Computed values

Formula & Symmetry & System & Method & Remark & Result \\
\hline
Sr3FeN3 & P63/m & - & PW91 & not the ground state & D(E) averaged from about 0.4 eV below to about 0.4 eV above E_F 0.298 states/eV per atom; spin polarization P close to the Fermi level 5.19 %; largest atomic spin magnetic moment 1.496 μ_B \\
Ir2PtCuAl8 & C222 & - & r²SCAN & - & D(E) averaged from about 0.4 eV below to about 0.4 eV above E_F 0.393 states/eV per atom \\
Ta3CN2 & C2/m & +1% uniaxial strain along [100], other dimensions held & GGA-PBEsol & - & D(E) averaged from about 0.4 eV below to about 0.4 eV above E_F 0.371 states/eV per atom; energy relative to the unstrained structure 1.538 meV/atom; uniaxial stress (tension positive) 4.867 GPa \\
BaSrHfNbO6 & P4/nmm & - & GGA-PBE & - & D(E) averaged from about 0.4 eV below to about 0.4 eV above E_F 0.235 states/eV per atom; relative energy E_rel (reference: F-43m ordering) -3.440 meV/atom \\
CrTiNbN3 & P-3m1 & +3.6% strain along the [0001] axis, no transverse cell relaxation & rSCAN & - & D(E) averaged from about 0.4 eV below to about 0.4 eV above E_F 0.411 states/eV per atom; spin polarization P close to the Fermi level 4.04 %; largest atomic spin magnetic moment 2.653 μ_B \\
NbMoGe2Si2 & Pm & under biaxial strain of +1.5% in the (001) plane & SCAN & - & D(E) averaged from about 0.4 eV below to about 0.4 eV above E_F 0.336 states/eV per atom \\
MoGeSi & Pnma & under biaxial strain of +1.2% in the (001) plane & GGA-PBE & - & D(E) averaged from about 0.4 eV below to about 0.4 eV above E_F 0.116 states/eV per atom \\
HfTiN & Pm & - & GGA-PBEsol & - & D(E) averaged from about 0.4 eV below to about 0.4 eV above E_F 0.482 states/eV per atom \\
Co2Pt3Si10 & I4/mmm & under biaxial strain of +2.4% in the (001) plane & r²SCAN & - & D(E) averaged from about 0.4 eV below to about 0.4 eV above E_F 0.167 states/eV per atom; energy relative to the unstrained structure 8.502 meV/atom; mean in-plane stress (negative in compression) 3.759 GPa \\
Sc3HfRu8 & R3m & - & r2SCAN+SOC & - & D(E) averaged from about 0.4 eV below to about 0.4 eV above E_F 0.962 states/eV per atom \\
Ta2Cr3NbC6 & Pmmm & +0.75% uniaxial deformation along [010] & LAK & - & D(E) averaged from about 0.4 eV below to about 0.4 eV above E_F 0.229 states/eV per atom; spin polarization P close to the Fermi level 28.58 %; largest atomic spin magnetic moment 2.598 μ_B \\
La2PbSnS6 & P21/c & -3.6% uniaxial deformation along [100] & GGA-PBEsol & - & D(E) averaged from about 0.4 eV below to about 0.4 eV above E_F 0.220 states/eV per atom; energy relative to the unstrained structure 4.820 meV/atom; uniaxial stress (tension positive) -1.692 GPa \\
MnCoP & Pnma & - & GGA-PBEsol & - & D(E) averaged from about 0.4 eV below to about 0.4 eV above E_F 0.541 states/eV per atom; spin polarization P close to the Fermi level -15.53 %; largest atomic spin magnetic moment 2.578 μ_B \\
SrHfMn2Ga10 & Pmmm & - & r²SCAN & - & D(E) averaged from about 0.4 eV below to about 0.4 eV above E_F 0.557 states/eV per atom \\
IrRuNi6Si8 & Pm & - & LAK & - & D(E) averaged from about 0.4 eV below to about 0.4 eV above E_F 0.291 states/eV per atom \\
Na2NiCl4 & I41/amd & spins antiparallel between neighbouring (001) planes & GGA-PBE & doubtful & D(E) averaged from about 0.4 eV below to about 0.4 eV above E_F 0.504 states/eV per atom \\